* amorphous InGaZnO4, O atom (bonded to 2 Ga and 1 Zn; 2.54 Å from the defect) at interstitial H (charge -1; as H on metal; nearest metals In at 1.9 Å, Zn at 2.1 Å, Ga at 2.1 Å, Zn at 2.3 Å and In at 3.1 Å): r2SCAN meta-GGA (remark: not checked against measurements; a learned potential made the glass; usually not the lowest form at this charge; without the cell's charged background, about 0.2 eV higher per unit of positive charge; with the core hole its sign may differ) O 1s binding energy shift in the initial-state approximation, relative to the O mean in the pristine film -0.27 eV, O 1s binding energy shift in the initial-state approximation, relative to the same atom without the defect -0.18 eV